[rev-vdW-DF2] Mo(PF3)3 on Si-terminated Mo5Si3(110): minimum adsorbate–surface Mo–Si distance = 2.54 Å, minimum Mo(ads)-Mo(surf) bond distance = 3.15 Å, largest Mo-P bond length inside the adsorbate = 2.34 Å, largest F-P bond length inside the adsorbate = 1.62 Å
[rev-vdW-DF2] adsorbed MoF3 on the Si-terminated (110) surface of Mo3Si at a preadsorbed Si coverage of 17.7 atoms nm⁻², surface cell area 1.35 nm² (remark: an adsorbed state may be short-lived; the search may have missed a lower arrangement of the layer): minimum adsorbate–surface Mo–Si distance = 2.45 Å, minimum adsorbate–surface F–Si distance = 1.71 Å, largest Mo-F bond length inside the adsorbate = 2.38 Å